Simulation summary

At the r2SCAN meta-GGA level, KPd2 (Cmcm) shows a total magnetic moment per atom of 0.0 μ_B/atom.

At the r2SCAN meta-GGA level, Y2TeO6 (P321) shows a total magnetic moment per atom of 0.0 μ_B/atom.